{"compound": "cobalt monoselenide", "space_group": "R-3m", "system": "2D sheet, thickness 1 layer", "method": "DFT-LDA", "workfunction [eV]": 4.67}
{"compound": "V3Mo4", "space_group": "I4/mmm", "system": "(100) surface, 7.6 Å film", "method": "BEEF-vdW", "workfunction [eV]": 4.10}
{"compound": "MgPtIn intermetallic", "system": "(110) slab, approx. thickness 11 Å, Pb instead of the outermost In", "method": "TM", "workfunction [eV]": 4.04}
{"compound": "HfOsAs (hafnium osmium arsenide)", "space_group": "P-62m", "system": "(10-10) slab, slab thickness = 22.5 Å", "method": "MS-B86bl", "workfunction [eV]": 3.73}
{"compound": "Zr2TiNi intermetallic", "space_group": "P4mm", "system": "(110) slab, slab thickness = 4.4 Å", "method": "vdW-DF3-opt2", "workfunction [eV]": 4.07}
{"compound": "AuCu2 intermetallic", "space_group": "I4/mmm", "system": "(110) slab, slab thickness = 6.5 Å", "method": "r²SCAN+SOC", "workfunction [eV]": 4.92}
{"compound": "HfPd3 intermetallic", "space_group": "R-3m", "system": "(0001) slab, slab thickness = 4.6 Å", "method": "HSE", "workfunction [eV]": 4.76}
{"compound": "Rh2InP (rhodium indium phosphide)", "space_group": "Pmmn", "system": "(100) slab, slab thickness = 7.1 Å", "method": "HSE", "remark": "doubtful", "workfunction [eV]": 4.70}
{"compound": "NbIr2Cu intermetallic", "space_group": "I4/mmm", "system": "(100) slab, slab thickness = 7.9 Å", "method": "HSE", "workfunction [eV]": 4.47}
{"compound": "NbRuNiAl intermetallic", "space_group": "F-43m", "system": "(110) slab, slab thickness = 4.3 Å", "method": "SG4", "workfunction [eV]": 4.30}
{"compound": "Ta4Ru5Zn intermetallic", "space_group": "P4/mmm", "system": "(110) slab, slab thickness = 4.5 Å", "method": "HSE", "workfunction [eV]": 4.55}
{"compound": "Ru2Ni2Cu intermetallic", "space_group": "I4/mmm", "system": "(110) slab, slab thickness = 7.4 Å", "method": "HSE", "workfunction [eV]": 4.73}
{"compound": "Pt2Ni5 intermetallic", "space_group": "I4/mmm", "system": "(001) slab, slab thickness = 12.0 Å", "method": "r²SCAN", "workfunction [eV]": 5.56}
{"compound": "Eu2IP(11-20) surface", "space_group": "R-3m", "system": "slab thickness = 6.4 Å", "method": "GGA-PBEsol", "workfunction [eV]": 2.75}
{"compound": "WMoGeSi3", "space_group": "Cmcm", "system": "(010) surface, 4.0 Å film", "method": "HSE", "workfunction [eV]": 4.62}
{"compound": "ScIrSn intermetallic", "space_group": "P-62m", "system": "(10-10) slab, slab thickness = 19.5 Å", "method": "GGA-PBEsol", "workfunction [eV]": 4.11}